the reaction SiClI3* → SiI3* + Cl* on Si-terminated TiSi(210) (axes b < c < a) by RPBE//rev-vdW-DF2 (remark: an earlier saddle may be higher; it probably has a faster way to split; no saddle was found on the path) -> energy of the highest point on the proposed path relative to the gas-phase reactant -0.21 eV
AlZr (space group Cmcm, no. 63), vacancy-mediated Zr self-diffusion jump, jump distance 4.27 Å, fractional displacement (0, 0, 1) by r²SCAN + a wind-force scattering model (remark: this method missed its lab check; may depend on the cell's size; its sign is often wrong in transition metals) -> electromigration wind-force coefficient K, Z*_wind × ρ, with j parallel to the jump vector (negative = force in the direction of electron flow) -372 uOhm cm
SiCl3/Mo(321) adsorption system by RPBE//rev-vdW-DF2 (remark: the same calculation in rev-vdW-DF2 missed its lab check; some starts fell apart, so it may be short-lived) -> E_f [HCl(g)/SiH4(g)/H2(g) reference] -2.35 eV
diamond cubic silicon, gold interstitial (Au_i), charge 0, spin 1/2, about Td symmetry, nucleus: Si with 4 Si at 2.34 to 2.44 Å and 1 Au at 2.49 Å, 2.49 Å from the atom with the most spin, mean of 4 alike by PBEsol on HSE06 geometries (remark: this charge is never the stable one; probably depends on the cell's size) -> site spin magnetisation (Voronoi-cell integration) 0.021 electrons
a-InGaZnO4 (cooling rate 270 K/ps), O atom (neighbours Ga at 1.93 Å (which has 5 O), Zn at 2.04 Å (4 O), In at 2.19 Å (6 O), In at 2.22 Å (6 O)), undefected host, quenched structure no. 4 by LAK ΔSCF on r²SCAN geometries (remark: not checked against measurements; a learned potential made the glass) -> O 1s binding energy relative to the average for oxygen in the defect-free film 0.40 eV
bare Cu(110), etch step HCl(g) → Cl (on 2 Cu) + H (on 3 Cu) (HCl breaking its H-Cl bond), 1.08 nm² cell by rev-vdW-DF2//r²SCAN+rVV10 (remark: not checked against measurements) -> E_ads before reaction (negative = bound) -0.29 eV, energy of the product relative to the separated reactants -1.48 eV
N_O in amorphous In-Ga-Zn-O (In:Ga:Zn = 10:1:1), averaged over sites by HSE06 (remark: a learned potential made the glass; not checked against measurements, and a related check on crystals missed; the sites that gave a value needn't be typical) -> reaction energy for filling the oxygen vacancy with ½N2 (charge state 0 → -1, Fermi level at the CBM, negative if favorable) 1.00 eV, reaction energy for filling the oxygen vacancy with ½N2 (charge state +2 → -1, Fermi level at the CBM, negative if favorable) 1.31 eV
the reaction SiClN(CH3)2* → SiN(CH3)2* + Cl* on Ru/Si-terminated CsCl-type RuSi(110) by optB88-vdW//rev-vdW-DF2 (remark: the same calculation in rev-vdW-DF2 missed its lab check) -> intrinsic activation energy of the surface step, from the adsorbed reactant 0.85 eV
third transition state in the aqueous cleavage of the Si-Si bond of SiHF2-SiH3 (a cluster model of silicon) by OH⁻, 3 further explicit waters, etchant at 1 mol/L, associative path; at this point: 2 H transfers by B3LYP-D4/C-PCM -> d(Si–Si) for the bond to the leaving group 4.555 Å, abs(ν_imag) 554 cm-1
aqueous oxidation of the Si-H bond of Si(NH2)3-H (a cluster model of hydrogen-rich nitride or polysilazane) by HO2⁻, explicit solvation by 3 extra waters, 1 molar etchant, oxidation in more than one elementary step by PBE0-D3(BJ)/SMD//B3LYP-D4 (remark: this method missed its lab check) -> overall free-energy barrier ΔG‡ (25 °C, largest climb from the reactants or any earlier minimum) 49.7 kJ/mol, log10 k (Eyring, per bond, k in s⁻¹, 25 °C, 1 M etchant) 4.1
gas-phase reaction ZnEt2(CO) → ZnEt2 + CO by PBE0-D3(BJ) (remark: not checked against measurements; a ligand is only loosely held) -> bond dissociation enthalpy (BDE) at 298 K 7.0 kJ/mol, entropy change of the reaction at 298 K and 1 bar 105 J/(mol K)
gas-phase negative ion formation via e⁻ + CF3CH2CH3 → CF3CH2CH2⁻ + H, parent molecule: 1,1,1-trifluoropropane by PBE0-D3(BJ)//ωB97X-D3(BJ) (remark: not checked against measurements) -> thermochemical threshold at 0 K 3.78 eV
dissociation of SiCl3OC(CH3)(CHC(CH3)(O))* into acac* and SiCl3* on Si-terminated PtSi(011) (b < a < c setting), acac: acetylacetonate by optB88-vdW//rev-vdW-DF2 (remark: the same calculation in rev-vdW-DF2 missed its lab check; only an estimate, as no saddle converged) -> ETS − E(gas-phase reactant) -1.37 eV
gas-phase ion-pair formation e⁻ + TaCl(OMe) → Ta(OMe)⁺ + Cl⁻ + e⁻ by r²SCAN-D4//ωB97X-D3(BJ) (remark: not checked against measurements; a ground state's spin is unsure) -> thermochemical threshold at 0 K 8.36 eV
gas-phase reaction SnMe3(NEt2) → SnHMe3 + EtN=CHMe by transition-state theory on r²SCAN-D4//PBE0-D3(BJ) (remark: not checked against measurements) -> log10[k∞(200 °C)/s⁻¹] -11.7, log10[k∞(300 °C)/s⁻¹] -7.3, log10[k∞(400 °C)/s⁻¹] -4.2
pristine tungsten (110) substrate, C atom (in C5O5W; bonded to O and W, and to 3 W of the surface; one of 2 alike) of the adsorbed product of the step W(CO)6 → W(CO)5* + CO*, surface coverage 0.88 nm⁻² by PBEsol ΔSCF on r²SCAN+rVV10 geometries (remark: its lab check passed, but had no case like this; the product may have lower forms) -> EB(C 1s) (EF = 0, calibrated to one experimental line) 284.61 eV